First-principles data

[DFT (LDA)] Mg₂Al₂S₂Se₃, freestanding sheet: CBM depth below vacuum = 3.3 eV
[r2SCAN+D3(BJ)-ATM] H3OBr, neutral O vacancy in a sheet, 35-atom cell, from the pure elements: formation energy E_f = 4.7 eV
[LDA+U] Ba₄Cu₃O₆Se (space group #229), neutral vacancy on the copper sublattice, 28-atom cell (remark: doubtful: the average over energy may be far from the value at the Fermi level itself, and can even change the other way): D(E) averaged from about 0.4 eV below to about 0.4 eV above E_F = 0.449 states/eV per atom
[r2SCAN+D3(BJ)-ATM] Zr₂N₂O (space group #12), (001) surface, 12.2 Å film: ionisation energy = 5.5 eV
[DFT-r2SCAN] CeMo₂CSi₂ (space group #123), neutral vacancy on the cerium sublattice, 24-atom cell: D(E) averaged from about 0.4 eV below to about 0.4 eV above E_F = 0.788 states/eV per atom
[DFT-PBEsol] Y₄Rh (space group #122): D(E) averaged from about 0.4 eV below to about 0.4 eV above E_F = 1.198 states/eV per atom, spin polarization around the Fermi energy = 0.38 %, highest spin moment of any atom = 0.028 Bohr magnetons
[DFT-r2SCAN] TaNb2O6 (space group P42/mnm), (001) surface, 17.5 Å film: surface energy = 1.3 J m⁻²
[DFT-HSE06] Mg₃Pd₄Al₂ (space group #164), (0001) surface, 8.4 Å film: work function φ = 3.3 eV
[DFT (LDA)] Hf₂Ru₆C (space group #225), neutral ruthenium-on-hafnium antisite, 36-atom cell, from the pure elements (remark: doubtful: it includes the strain energy of another functional's geometry): formation energy E_f = 2.3 eV
[DFT-r2SCAN] Ru5Pt7 (space group Cm), Au substituting for Pt (site 1 of 7), 1 in 21: cell length a = 11.68 Å, length of lattice vector b = 3.847 Å, lattice parameter c = 8.709 Å, ⟨d_NN⟩ (dopant site, 12-fold coordination) = 2.793 Å, lattice volume change on a per-atom basis = 0.407 %
[DFT-r2SCAN] BaLaTe₂ (space group #166), (11-20) surface, 7.0 Å film: surface energy = 0.6 J m⁻²
[DFT-HSE06] FrZnI₃ (space group #36), (010) surface, 7.4 Å film: ionisation energy = 6.5 eV